Within r2SCAN, tetragonal Ti$_2$ZnAl intermetallic (P4/mmm) is found to have a maximum local magnetic moment of 0.86 Bohr magnetons, a magnetic polarization J of 0.00 T, an abs((N_↑ − N_↓)/(N_↑ + N_↓)) at E$_F$ of 0.00 % and a FM stabilisation energy against the most favourable competing order of -23 meV per magnetic atom.
monoclinic cesium magnesium telluride (Cs$_2$Mg$_2$Te$_3$) (C2/m) was studied in r²SCAN+rVV10 with independent particles and HSE06's gap, at 589 nm, where its double refraction at 589 nm (if that is longer than the direct-gap wavelength) equals 0.025 and its refractive index n at 589 nm (below the direct band gap) equals 2.28.
alpha-B (R-3m) was studied in HSE06, where its computed smallest direct gap equals 2.50 eV. When B (amorphous) is measured, the smallest direct gap is 2.08 eV (298 K, onset of direct absorption, tentative assignment, 0.37 um film, optical absorption).
Within r2SCAN, tetragonal AgAl$_3$As$_2$Te$_2$ (P$\bar{4}$m2) is found to have a κ$_L$ along a at 300 K (BTE, r2SCAN) of 3.78 W m⁻¹ K⁻¹, a κ$_{lat}$,b (300 K, BTE, r2SCAN) of 3.78 W m⁻¹ K⁻¹, a κ$_L$ along c at 300 K (r2SCAN-BTE) of 1.24 W m⁻¹ K⁻¹, a phonon mean free path at 50% cumulative lattice thermal conductivity at 300 K (BTE, r2SCAN) of 16.3 nm, an isotopically pure average lattice thermal conductivity at 300 K (r2SCAN, BTE) of 2.95 W m⁻¹ K⁻¹ and a four-phonon scattering rate of heat-carrying phonons normalized to their total rate at 300 K (Boltzmann equation, r2SCAN functional) of 20.0 %.